Task: estimate the ωB97M-V//ωB97X-D3(BJ) result for the gas-phase reaction Si(CH3)2(N(CH3)2)2 + Si(OH)(NH2)3 → Si(CH3)2(N(CH3)2)(OSi(NH2)3) + HN(CH3)2 (second reactant: a molecular model of a silanol on nitride; surface modeled: silicon nitride) (remark: not checked against measurements; part of the path wasn't followed, so the barrier may be higher).
Answer: enthalpic barrier at 298 K from infinitely separated reactants along the singlet reaction path 52.3 kJ mol⁻¹

Task: estimate the B3LYP-D4/C-PCM result for the aqueous-phase reaction between HF2⁻ and SiH3–OSiH3 (hydrogen silsesquioxane cluster model) that breaks the Si–O bond (3 further explicit waters, etchant at 1 mol/L, associative path) (remark: this method missed its lab check).
Answer: free energy difference at 25 °C between the two points that fix the ωB97M-V barrier (upper minus lower) 71.1 kJ mol⁻¹

Task: estimate the r²SCAN result for the N_O–F_O center in monoclinic zirconium dioxide (space group #14) (charge 0, on the O site with 3 Zr at 2.05 to 2.16 Å and the O site with 4 Zr at 2.15 to 2.27 Å, atom: Zr with 5 O at 2.06 to 2.26 Å, 1 N at 2.12 Å and 1 F at 2.32 Å, 2.1 Å from the defect).
Answer: QTAIM atomic charge of Zr in the ground state 2.60 e and change in Zr Bader charge relative to the perfect crystal -0.06 e

Task: estimate the scalar-relativistic r2SCAN result for a two-atom system of uncharged Cu and Os in free space (lowest electronic state found, positive if the Os end is positive).
Answer: electric dipole moment μ(r = 0.8 Å) 0.91 D, electric dipole moment μ(r = 0.9 Å) 0.93 D, electric dipole moment μ(r = 1 Å) 0.86 D, electric dipole moment μ(r = 1.1 Å) 0.73 D, electric dipole moment μ(r = 1.2 Å) 1.95 D and electric dipole moment μ(r = 1.3 Å) 1.49 D

Task: estimate the r2SCAN on r2SCAN+rVV10 geometries result for an I atom (in HfI3; bonded to Hf; accepting an H bond from O; one of 3 alike) of the adsorbed product of the step O-H* + HfI4 → O-HfI3* + HI on α-cristobalite SiO2(101) with 4.9 single silanols per nm² (coverage 0.61 per nm²) (remark: the product may have lower forms).
Answer: Q_Bader of I (ground state) -0.54 e, net Bader charge of the core-ionized iodine atom, core-hole charge included 0.13 e, ΔN_Bader of the adsorbate (core-hole state minus ground state, overestimates charge transfer) 0.15 and difference between the highest and lowest initial-state I 3d5/2 shifts of like atoms 0.45 eV

Task: estimate the rev-vdW-DF2 result for the splitting of surface-bound BHN(C(CH3)(NCH3))(CH3) into surface-bound BN(C(CH3)(NCH3))(CH3) and one hydrogen adatom on the (0001) face of ruthenium.
Answer: r(B···H) of the scissile bond in the transition structure 2.03 Å, ν_imag of the transition state (magnitude, slab frozen) 376 cm⁻¹, q_Bader(ads) at the TS -0.47 e and ΔE_ZPE‡ for the forward reaction -0.08 eV

Task: estimate the ωB97M-V/SMD//B3LYP-D4 result for aqueous-phase Si–Ge bond scission in the SiGe cluster model SiH2(GeH3)-GeH3 by HO2⁻ without O–O cleavage in the anion (3 further explicit waters, etchant at 1 mol/L, associative path) (remark: this method missed its lab check; no saddle was found, so a constrained structure stands in for it).
Answer: electronic energy of the second transition state (Si–Ge bond breaking) with respect to the isolated reactants -12.9 kJ mol⁻¹

Task: estimate the r2SCAN+rVV10 result for antipolar o-ZrO2 (Pbca) with Ge substituted at 6.25% of the cation sites (clamped to the polar phase's (111) plane at 0% biaxial strain, in its own lowest orientation, one quasi-random Zr30Ge2O64 cell).
Answer: effective coordination number around Ge 5.3, mean bond length around Ge 1.917 Å, effective coordination number around Zr 6.8, mean bond length around Zr 2.151 Å, effective coordination number around O 3.3 and mean bond length around O 2.129 Å

Task: estimate the transition-state theory on HSE06-D3(BJ)//r2SCAN+rVV10 result for MoO2Cl2 adsorbed on a full inhibitor layer of butanethiol (bound by BuSH + OH* → C4H9S* + H2O; 3.1 per nm²) on a-Ta2O5 with a surface OH coverage of 4.7 per nm² (1.27 nm² cell) (remark: not checked against measurements; one patch of a glass that a learned potential made; the slab has a lower form; with estimated vibrations).
Answer: Arrhenius parameter Ea of molecular desorption at 400 °C 1.12 eV, 250 °C rate constant for desorption as the intact molecule, as log10(k/s⁻¹) 8.0, 400 °C rate constant for desorption as the intact molecule, as log10(k/s⁻¹) 10.4 and 550 °C rate constant for desorption as the intact molecule, as log10(k/s⁻¹) 12.0

Task: estimate the RPBE result for a single Cu adatom on Co(0001) with a quarter monolayer of I (remark: the added element's arrangement is assumed).
Answer: nearest Co neighbor distance at the minimum-energy binding site 2.54 Å, elevation above the unadsorbed surface's outermost atom at the energetically lowest site -0.21 Å, atoms-in-molecules (AIM) charge at the lowest-energy site 0.25 e and absolute Hirshfeld spin moment of the adatom at its most stable site 0.01 μ_B

Task: estimate the rev-vdW-DF2 result for a vacancy of P beside a vacancy of P in the same plane in free-standing monolayer phosphorene (remark: such values missed their lab check).
Answer: (0/-1) CTL above the VBM 1.29 eV, (0/-1) CTL below the CBM -0.51 eV and (0/-1) charge transition level relative to the vacuum level -3.86 eV

Task: estimate the rev-vdW-DF2 result for SiH2F2 adsorbed on Si-terminated ZrSi2(021) (axes c < a < b) (remark: this method missed its lab check).
Answer: energy of adsorption (negative = exothermic) -0.34 eV and formation energy E_f with respect to gaseous HF, SiH4 and H2 -2.81 eV